Computed values

compound	space group	case	method	surface energy [J/m2]
chalcopyrite CuGaTe2	I-42d	(110) surface	r2SCAN meta-GGA	0.37